DFT results

| Formula | Space group | Case | Functional | Density of states within about 0.4 eV of the Fermi level [states/eV per atom] |
|---|---|---|---|---|
| tantalum molybdenum nitride (TaMoN) | P4/nmm | Se-on-N substitution, site fraction 1/8 | PBEsol | 0.290 |
| ordered Hf0.375Zr0.625N | P-1 | neutral N vacancy defect (site 2 of 4), cell size N_atoms = 32 | vdW-DF2 | 0.335 |